DFT results

Calculations on AgCdPS4 (C2) with HSE12 yield a calculated E_gap of 3.50 eV.

With HSE06, we obtain for In substituting for Zn in Ni4Cu3Zn (I4/mmm) (1 in 4) a substitution energy of -0.20 eV.

Calculations on a two-dimensional crystal of monoclinic ordered HfS1.5Se0.5 (P2_1/m, monoclinic) (2 ML) with r2SCAN+D3(BJ) yield a conduction band minimum below the vacuum level of 5.08 eV.

Calculations on triclinic AsB5BiP2Sb (P1, triclinic) with LDA yield a m_e* of 0.27 m_e.